Computed values

Calculations on O11Ti5Tl2 [C2/m, No. 12] with r2SCAN+U+rVV10 yield a theoretical bandgap energy of 2.12 eV. With HSE06, we obtain for F4InTl [P21/m, No. 11] a theoretical bandgap energy of 4.44 eV. With r2SCAN+rVV10, we obtain for BaBi2O24Ru8 [Cm, No. 8] a theoretical bandgap energy of 0.84 eV. With HSE06, we obtain for zinc-blende cadmium(II) telluride [F-43m, No. 216] a theoretical bandgap energy of 1.51 eV. As measured, CdTe (F-43m) has a band gap of 1.45 eV (298 K).